SrNbIr intermetallic (space group No. 129), (100)-oriented surface, 11.3 Å slab by PET-OMat-S (machine-learned potential) => surface energy per unit area 1.15 J m⁻²
W5CrN6 (tungsten chromium nitride) (space group No. 156), neutral W-on-Cr antisite, 48-atom host supercell by SOGGA11 => mean density of states in a window of roughly ±0.4 eV centred on EF 0.656 states/eV per atom, spin polarisation near the Fermi level -0.56 %, M_tot per cell 4.843 μB, largest atomic spin magnetic moment 1.526 μB
MgPd2Ag6 intermetallic (space group No. 12), (001)-oriented surface, 6.0 Å slab by r2SCAN => ⟨dNN⟩ 2.792 Å, z_max − z_min of the slab's atomic positions 4.097 Å, smallest interatomic separation 2.715 Å
Ba3Mg4La intermetallic (space group No. 123) by HSE06 (remark: doubtful: it includes the strain energy of another functional's geometry) => formation enthalpy -0.08 eV atom⁻¹
SrHfV2O8 (strontium hafnium vanadium oxide) (space group No. 2), neutral missing O atom (site 2 of 3), 36-atom host supercell by DD-PBE0 => computed largest energy gap near the Fermi level 3.693 eV, computed HOMO-LUMO energy gap ΔEHL 3.693 eV, M_tot per cell 2 μB, largest atomic spin magnetic moment 1.337 μB
SrGa2Al intermetallic (space group No. 62), Sn atom occupying an Al lattice site, substituted fraction x = 1/8 by r2SCAN => mean density of states in a window of roughly ±0.4 eV centred on EF 0.259 states/eV per atom
Zr2TiO4 (zirconium titanium oxide) (space group No. 69) by LDA => mean density of states in a window of roughly ±0.4 eV centred on EF 0.352 states/eV per atom
Fe4Pd5 (space group I4/mmm) by HSE06 (remark: doubtful: it includes the strain energy of another functional's geometry) => formation enthalpy -0.29 eV atom⁻¹
Sr2Cu4InGe3 (strontium copper indium germanide) (space group No. 115), neutral missing Cu atom (site 1 of 3), supercell size: 30 atoms, reference: pure elements by OFR2 (remark: doubtful: it includes the strain energy of another functional's geometry) => formation energy E_f 0.92 eV
Y2AuSi2 (yttrium gold silicide) (space group No. 127), (100)-oriented surface, 13.6 Å slab by v2-sregTM => mean density of states in a window of roughly ±0.2 eV centred on EF 0.517 states/eV per atom
CoNiSi (cobalt nickel silicide) (space group No. 62), (110)-oriented surface, 5.9 Å slab by PBEsol => mean density of states in a window of roughly ±0.2 eV centred on EF 0.968 states/eV per atom, spin polarisation near the Fermi level -39.76 %, largest atomic spin magnetic moment 1.100 μB
copper(II) tetracyanoborate, 2D sheet by r2SCAN => computed HOMO-LUMO energy gap ΔEHL 1.623 eV
Sr2PdTeO6 (space group C2/m) by MACE-MPA-0 (machine-learned potential) => B0 96 GPa
Co2Al3Si (cobalt aluminum silicide) (space group No. 227), neutral C at an interstitial site, supercell size: 24 atoms, reference: pure elements by PET-MAD-S 1.6 (machine-learned potential) => formation energy E_f 2.47 eV
Ti2VO6 (titanium vanadium oxide) (space group No. 58), (100)-oriented surface, 4.7 Å slab by r2SCAN => surface energy per unit area 0.99 J m⁻²
ScNiAl2 intermetallic, (001) surface slab, about 13 Å thick, with gallium in place of the outermost aluminum by HISS (remark: doubtful: the average over energy may be far from the value at the Fermi level itself, and can even change the other way) => mean density of states in a window of roughly ±0.2 eV centred on EF 0.359 states/eV per atom
CdMg3S3Se (space group No. 38) by PBEsol => average volume per atom 23.9 A^3/atom
Cs2MoOF5 (space group I4mm) by rMGGAC => total magnetic moment per atom 0.11 μ_B/atom
BaCa2Mg intermetallic (space group No. 12), Cs atom occupying a Ba lattice site, substituted fraction x = 1/8 by r2SCAN+SOC => mean density of states in a window of roughly ±0.4 eV centred on EF 1.060 states/eV per atom
tetragonal SrTiO3 (space group I4/mcm), Re substituting for Ti, 1 in 8 by MACE-MPA-0 (machine-learned potential) => energy of substitution 5.31 eV
Ag2SnSe3 (silver tin selenide) (space group No. 36), (010)-oriented surface, 3.7 Å slab by PBEsol => surface energy per unit area 0.27 J m⁻²
FeAl2 intermetallic (space group No. 70) by HISS => computed HOMO-LUMO energy gap ΔEHL 0.781 eV
LaPtGa2 intermetallic (space group No. 63) by HSE06 (remark: doubtful: it includes the strain energy of another functional's geometry) => formation enthalpy -1.05 eV atom⁻¹
CoAu2Ga2 (space group P3m1) by PET-OMat-S (machine-learned potential) => average volume per atom 17.1 A^3/atom